Simulation summary

When trigonal HfTiPtSe6 (P3m1, No. 156) is calculated with optB88-vdW (remark: doubtful: it includes the strain energy of another functional's geometry), the enthalpy of formation is -0.96 eV atom⁻¹.

When monoclinic ordered Ga0.25Sc0.5Al0.25N (Cm, No. 8) is calculated with HSE06, the mass per unit volume is 4.977 g/cc, the avg. NN distance rNN is 2.105 Å, the lattice parameter a is 10.12 Å, the unit-cell parameter b is 3.055 Å, the unit cell dimension c is 5.304 Å and the β (conventional cell) is 99.34 °.

We ran HSE06 on trigonal CdMg5S5Se (P3m1, No. 156) and found that its computed VBM–CBM gap is 3.28 eV.

We ran SevenNet-l3i5 (machine-learned potential) on Mo3WO8 (Pm-3m) (remark: doubtful: the cell and its end members may not have kept one structure) and found that its mixing enthalpy with respect to Fm-3m MoO2 and Fm-3m WO2 is -35.56 meV atom⁻¹.